Calculated properties

SbAsP6 (Pm) by PET-OMat-S (machine-learned potential) (remark: doubtful: it includes the strain energy of another functional's geometry) -> mixing energy relative to AsP3 and SbP3 in the R3m structure 4.408 meV atom⁻¹
Sb3AsP12 (R3m) by HSE06+D3(BJ) (remark: doubtful: it includes the strain energy of another functional's geometry) -> mixing energy relative to AsP3 and SbP3 in the R3m structure 4.657 meV atom⁻¹